First-principles data

trigonal HfNb₃S₆Te₂ in P3m1 was studied in r²SCAN+D3(BJ), where its density equals 5.719 g/cm³, its mean distance to the nearest neighbour equals 2.546 Å, its lattice constant a equals 3.469 Å, its lattice constant c equals 25.20 Å and its mean distance from the Nb site to its 6 nearest neighbours equals 2.588 Å.
Within DFT-r2SCAN, orthorhombic ordered Hg₀.₇₅Zn₀.₂₅S₀.₅Te₀.₅ in Amm2 is found to have a density of 7.116 g/cm³, a mean distance to the nearest neighbour of 2.568 Å, a lattice constant a of 4.303 Å, a lattice constant b of 8.747 Å, a lattice constant c of 12.23 Å and a mean distance from S to its 4 nearest neighbours of 2.561 Å.
Sn3Se2Te in P21/m was studied in DFT-r2SCAN, where its density equals 6.090 g/cm³, its lattice constant a equals 7.500 Å, its lattice constant b equals 4.337 Å, its β of the conventional cell equals 90.15 ° and its mean distance from the Sn site to its 6 nearest neighbours equals 3.081 Å.
IrPtNi2Ge2 in P4mm was studied in DFT-r2SCAN, where its density equals 13.50 g/cm³, its mean distance to the nearest neighbour equals 2.390 Å, its lattice constant a equals 3.606 Å, its lattice constant c equals 6.149 Å and its mean distance from the Ir site to its 13 nearest neighbours equals 2.822 Å.
Within DFT-r2SCAN, triclinic Pd₂Au₈InSn in P1̄ is found to have a density of 15.81 g/cm³, a mean distance to the nearest neighbour of 2.812 Å, a lattice constant a of 5.248 Å, a lattice constant b of 6.306 Å, a lattice constant c of 7.055 Å and a mean distance from In to its 12 nearest neighbours of 2.931 Å.
tetragonal ZnGa₆SnN₈ in P4̄2m was studied in DFT-r2SCAN, where its density equals 6.227 g/cm³, its mean distance to the nearest neighbour equals 1.942 Å, its lattice constant a equals 4.579 Å, its lattice constant c equals 9.088 Å and its mean distance from the Ga site to its 4 nearest neighbours equals 1.959 Å.
Within DFT-r2SCAN, Pt2SiGe3 in Pm is found to have a density of 10.20 g/cm³, a mean distance to the nearest neighbour of 2.448 Å, a lattice constant a of 5.732 Å, a lattice constant b of 2.920 Å, a lattice constant c of 6.185 Å and a β of the conventional cell of 90.93 °.
WNi2 in Immm was studied in DFT-PBEsol, where its density equals 13.88 g/cm³, its mean distance to the nearest neighbour equals 2.526 Å, its lattice constant a equals 2.625 Å, its lattice constant b equals 3.598 Å, its lattice constant c equals 7.630 Å and its mean distance from the Ni site to its 12 nearest neighbours equals 2.570 Å.